First-principles data

1. dissociation of adsorbed CH3CH2OH into CH3CH2O* and H* on Ru(0001) bearing 1.3 2,4-dimethylpentadienyl per nm², 1.59 nm² cell, dmpd: 2,4-dimethylpentadienyl: RPBE//rev-vdW-DF2 (remark: the reactant is unbound in this method, so this means little) Ea from the adsorbed reactant 0.71 eV
2. hexagonal lanthanum oxide (space group P-3m1), silicon at the lanthanum position complexed with silicon at the lanthanum position, 0 charge state, slightly distorted from Cs to C1 symmetry: r2SCAN average Si–O bond length (4 bonds) for the defect Si atom closer to its nearest O 1.657 Å, average distance to 2 neighbouring O atoms from the defect Si whose closest O is further away 1.719 Å, net spin magnetic moment 0 μ_B
3. baddeleyite (zirconia), gallium at the zirconium position, charge +1, spin 1, about C1 symmetry, nucleus: O with 1 Ga at 1.98 Å and 3 Zr at 2.24 to 2.41 Å, 2.86 Å from the atom with the most spin: r2SCAN on HSE06 geometries (remark: a lower, rearranged state exists) quadrupolar coupling constant χ of oxygen-17 -2.66 MHz, spin-up minus spin-down electron count in the atom's Voronoi cell 0.064 electrons
4. the aqueous conversion of [Hf(C7H4O3)(OH)2(H2O)3] (distorted capped trigonal prismatic, singlet, ligand bound by 1 carboxyl O and 1 phenolic O) to [Hf(C7H4O3)(OH)2(H2O)2] (octahedral, singlet, ligand bound by 1 carboxyl O and 1 phenolic O), balanced by liquid water; ligand, in any protonation state: salicylate: LC-ωPBE-D3(BJ)/SMD//B3LYP-D4 with no outer waters (remark: not checked against measurements) standard-state Gibbs free energy change (25 °C) -20.3 kJ mol⁻¹
5. β-Si3N4(0001) with a mixed termination of 6.0 NH2 nm⁻² and 6.0 NH nm⁻², etch step (*N)SiF3 + HCl(g) + NH3(g) → *NH + NH3(g) + SiClF3(g) (HCl breaking the last Si-N back bond, with NH3 as the proton's relay; once the site has reacted with 2 HF), cell area 1.50 nm²: transition-state theory on HSE06-D3(BJ)//r2SCAN+rVV10 with a CCSD(T) cluster correction (remark: r2SCAN+rVV10 missed its lab check on barriers; a higher saddle may lie on the way; a proton is already shared or passed in the adsorbed state) log₁₀[k(25 °C)/s⁻¹] for reaction from the adsorbed complex -10.3, log₁₀[k(250 °C)/s⁻¹] for reaction from the adsorbed complex -0.6, log₁₀[k(600 °C)/s⁻¹] for reaction from the adsorbed complex 4.6
6. HZO (space group Pc), scandium at the hafnium position complexed with yttrium at the hafnium position, polar orthorhombic phase, Hf and Zr in alternate (001) planes, charge -1, spin 1/2, about C1 symmetry, nucleus: O with 2 Hf at 2.05 to 2.13 Å and 1 Zr at 2.17 Å, 4.96 Å from the atom with the most spin: PBEsol on HSE06 geometries (remark: this charge is never the stable one) ¹⁷O Fermi contact term -3.45 MHz, uniaxial hyperfine constant b of the oxygen-17 nucleus (A∥ = a + 2b) -8.03 MHz, quadrupolar coupling constant χ of oxygen-17 0.77 MHz, spin-up minus spin-down electron count in the atom's Voronoi cell 0.051 electrons
7. cubic barium stannate (space group Pm-3m), cleavage on the (100) plane, cubic perovskite, d = 2.07 Å between the separated layers, one face terminated by Ba and O, the other by Sn and O: r2SCAN normal traction Tn at rigid opening δ = 1.05 Å 11.6 GPa, normal traction Tn at rigid opening δ = 1.4 Å 7.49 GPa, normal traction Tn at rigid opening δ = 1.9 Å 3.97 GPa, normal traction Tn at rigid opening δ = 2.6 Å 1.60 GPa, normal traction Tn at rigid opening δ = 3.6 Å 0.33 GPa
8. first transition state for Al–As bond cleavage in AlCl2(H2O)-AsH2 (AlAs cluster model) by H3PO4 in water, 3 further explicit waters, etchant at 1 mol/L, a path on which the metal first binds the new group; at this point: H transfer: B3LYP-D4/C-PCM internuclear distance of the scissile Al–As bond to the leaving group 2.543 Å, imaginary frequency magnitude 983 cm-1
9. Zn-segregated Mo(110)/TiN(001) coincidence interface, area per solute 0.84 nm², supercell with 12:10 surface cells, rotation angle 26.2°, in-plane strains in TiN of -1.9% and -4.1%: r2SCAN (remark: not checked against measurements; an idealized interface, with no sites tried inside the TiN; the fracture surfaces are metastable) E_seg,FS (solute, bulk Mo substitutional site to Mo fracture surface, negative if bound) -2.27 eV
10. a-InGaZnO (In:Ga:Zn = 4:1:1), O atom (of those within 4 Å) whose 1s level changes most at an O vacancy (charge +2): r2SCAN with half a core hole (remark: such values missed their lab check; a learned potential made the glass; some sites include a lasting rearrangement of the glass) mean O K-edge absorption onset over the 5 sites bonded to 3 In (cross-section threshold 0.25 Mb, 1 eV broadening, calibrated to the measured ZnO peak) 530.83 eV, mean O K-edge absorption onset over the 6 sites bonded to 4 In (cross-section threshold 0.25 Mb, 1 eV broadening, calibrated to the measured ZnO peak) 531.12 eV, O K-edge onset for O bonded to 1 In + 1 Ga + 1 Zn (σ = 0.25 Mb, 1 eV broadening, calibrated to expt. ZnO peak, avg. of 4 sites) 531.46 eV, 31-site mean of the normalised first moment M1/M0 of the O K-edge XAS (528–548 eV integration window, 1 eV broadening, calibrated against the measured ZnO peak) 538.46 eV, centre of gravity of the oxygen K-edge X-ray absorption from 528 to 548 eV, with 1 eV broadening and the energy scale set by the measured ZnO peak, smallest of 31 site values 537.91 eV, O K-edge absorption centroid (528–548 eV, 1 eV broadening, calibrated to the measured ZnO peak, maximum over 31 sites) 539.17 eV
11. α-cristobalite SiO2(101) with 4.9 single silanols per nm², reaction Si-O-H* + InMe3 → Si-O-InMe2* + CH4 (next cycle's ligand exchange; following O-H* + SiCl4 → O-SiCl3* + HCl and then O-SiCl3* + H2O → O-SiCl2(OH)* + HCl and then O-SiCl2(OH)* + H2O → O-SiCl(OH)2* + HCl and then O-SiCl(OH)2* + H2O → O-Si(OH)3* + HCl; the grafted Si is bonded to one O of the surface), 1.63 nm² cell: r2SCAN+rVV10 vacuum-aligned highest occupied eigenvalue of the slab in the final state without any gas-phase product -6.76 eV, E_LUMO of the reacted slab vs. vacuum (any gas-phase product removed) -1.71 eV, outward dipole moment change Δμ per cell after the reaction step, relative to the surface before it, excluding any gas-phase product -0.19 e Å
12. Ti_Ge-doped rutile-type GeO2 (P42/mnm) at 4.17% Ge-site occupancy (1.5×10^21 cm^-3), neutral dopants on a regular lattice, r2SCAN cell of the dopant-free crystal, SOC off: HSE06 on r2SCAN geometries (remark: not checked against measurements) valence-band shift ΔEv relative to the undoped crystal, aligned at the host cores 0.001 eV, remaining spectral weight at the top of the valence band 100 %, Ti share of the VB edge 0.1 %, energy shift of the bottom of the conduction band on doping, with the cores of the host atoms lined up 0.189 eV, unfolded weight at the conduction band edge Ec 93 %, Ti-projected weight of the conduction-band edge 1.7 %
13. a-In2O3, O atom (neighbours In at 2.12 Å (which has 6 O), In at 2.13 Å (5 O), In at 2.17 Å (6 O), In at 2.17 Å (6 O)), pristine, quenched model 6: LAK ΔSCF on r2SCAN geometries (remark: not checked against measurements; a learned potential made the glass) O 1s chemical shift in binding energy, referenced to the average of all O sites in the defect-free film 0.00 eV
14. alpha-Al2O3 (space group R-3c), Ga on Al's site next to interstitial Cu, charge +3, spin 1, about C1 symmetry, nucleus: Cu with 6 O at 1.90 to 1.92 Å and 1 Al at 2.28 Å, part of the defect and with the most spin: HSE06 (remark: transition-metal guests' couplings missed their lab check; much of the isotropic part may be the PAW potential's error; the orbital term is left out, and may be large) principal value of A(⁶³Cu) closest to zero -285 MHz, middle-magnitude principal ⁶³Cu HFCC -286 MHz, principal value of A(⁶³Cu) with the largest magnitude -312 MHz, core-polarization contribution to the isotropic hyperfine coupling constant of ⁶³Cu -146 MHz
15. InAs (F-43m) with Ca replacing 1.56% of the In atoms (2.8×10²⁰ cm⁻³), ordered neutral dopants, r2SCAN+rVV10 lattice parameters of the pristine host, spin-orbit coupling neglected: r2SCAN (remark: not checked against measurements) hole–dopant coupling strength (RMS matrix element × cell volume, Δk = 0.45 Å⁻¹, 0.17 eV from the VBM) 29 eV Å³
16. hydroxylated monoclinic HfO2(001), with 7.6 bridging OH per nm², C atom (in C7H11HfN; bonded to H, 2 C and Hf; one of 5 alike) of the adsorbed product of the step O-H* + O-Hf(C5H5)(NMe2)2* → (O)2Hf(C5H5)(NMe2)* + HNMe2 (earlier: HfCp(NMe2)3 binds at O-H and loses NMe2 as HNMe2), coverage 0.95 per nm²: HSE06 ΔSCF on r2SCAN+rVV10 geometries (remark: not checked against measurements; the product may have lower forms) C 1s core-level shift (CLS) referenced to the C atom with H, 2 C and Hf neighbors in an isolated HfCp(NMe2)3 molecule -0.10 eV
17. Si(111)–CH3 (one Si–CH3 bond on each surface Si), F atom (in ClF, which has no bond to the surface; bonded to Cl) of reacted ClF3 (split into ClF (with no bond to the surface), CH3F (with CH3 from the slab, with no bond to the surface) and F (on Si)), adsorption density 0.87 nm⁻²: HSE06 ΔSCF on r2SCAN+rVV10 geometries (remark: not checked against measurements; other products may be lower; less sure, as electrons probably drifted into a level that the hole pulls down; a charge-transfer final state, so the main line may lie higher) F 1s core-level shift vs. the mean of the 3 F atoms bonded to Cl in gas-phase ClF3 -3.88 eV
18. wurtzite Ga0.67Sc0.33N(0001) sandwiched between short-circuited Hf(0001) electrodes, 8-cation-layer film, minority cations ordered in zigzag chains, hcp-Hf electrodes strained to the film lattice, monodomain: spin-polarized r2SCAN+rVV10 on geometries relaxed without spin (remark: the same calculation in r2SCAN+rVV10 missed its lab check; an interface reacted; rough, as the potential in the film isn't linear; includes any change in the interface's bonding) ferroelectric modulation of the electron barrier height (polarisation away from minus towards the electrode) -0.48 eV
19. ZnTe (space group F-43m), interstitial H next to interstitial H, charge 0, nearly D2d symmetry, atom: one of the defect's two H, with 1 H as neighbours: r2SCAN largest principal self-force constant with all other atoms frozen 33.7 eV/Å², on-site IFC (intermediate axis, other atoms fixed) 0.86 eV/Å², on-site force constant along the softest direction (all other atoms fixed) 0.44 eV/Å², harmonic zero-point energy difference (H minus D) 54 meV
20. one Pt atom on free-standing monolayer 1H-MoS2 with two S vacancies, one in each face and as close as they can be, at 2% biaxial tension, where it lands: r2SCAN+rVV10 (remark: this method missed its lab check) perpendicular distance from the mid-plane of the sheet 1.89 Å
21. a-In-Ga-O (cation ratio In:Ga = 1:2), O atom (bonded to 3 Ga; 2.79 Å from the defect) at an O vacancy holding one H (charge -1; as H on metal; the missing O was bonded to 1 In and 3 Ga; nearest metals Ga at 1.4 Å, Ga at 2.0 Å, Ga at 2.3 Å, In at 3.1 Å and Ga at 3.3 Å): r2SCAN (remark: such values missed their lab check; a learned potential made the glass; metals trap two of the electrons, and in HSE06 such forms are almost never as stable as charge +1) ¹⁷O quadrupole coupling constant (C_Q) -4.98 MHz, EFG asymmetry parameter η 0.83
22. reaction AlH(hfac)* → Al(hfac)* + H* on Al/Cu-terminated η2-CuAl(001) (axes b < c < a), hfac: hexafluoroacetylacetonate: RPBE//rev-vdW-DF2 (remark: this method puts whole depositions too far uphill) energy change of the surface reaction, each species adsorbed on its own 0.54 eV
23. monoclinic arsenic triselenide, rhenium at the arsenic position, Wyckoff position 4e, coordinated by 3 Se at 2.43 Å on average: DD-RSH-CAM shortest Re–As bond length, q = -1 2.42 Å, rhenium displacement from the lattice site in the -1 charge state 0.74 Å
24. Pd in place of one Co atom 0.9 Å below the Co/Si-terminated CoSi(100) surface: rev-vdW-DF2 Pd height above the topmost atoms of the clean surface -0.66 Å, distance of Pd from the ideal lattice position 0.22 Å, closest palladium–silicon contact distance 2.43 Å, closest palladium–cobalt contact distance 2.72 Å, AIM atomic charge q_Pd -0.70 e, maximal displacement magnitude among host atoms 0.21 Å